{"formula": "amorphous Si3N4 with 4.3 NH2 and 4.3 NH per nm²", "case": "reaction N-H* + HfCl4 → N-HfCl3* + HCl at a full inhibitor layer of butyltrihydroxysilane (bound by Si(nBu)(OH)3 + NH2* → SiC4H11O3* + NH3; 3.4 per nm²), 1.16 nm² cell", "xc": "optB88-vdW//r2SCAN+rVV10", "remark": "not checked against measurements; its edge-sharing tetrahedra may be unusually reactive; one patch of a glass that a learned potential made; the separated products may be too high; the slab has a lower form", "net reaction energy with reactants and products at infinite separation [eV]": 1.06}
{"formula": "reaction CO* → C* + O* on Si-terminated C54-TiSi2(111)", "xc": "rev-vdW-DF2", "remark": "not checked against measurements; the surface itself rearranges", "ΔE of reaction with adsorbates at infinite separation [eV]": -1.02}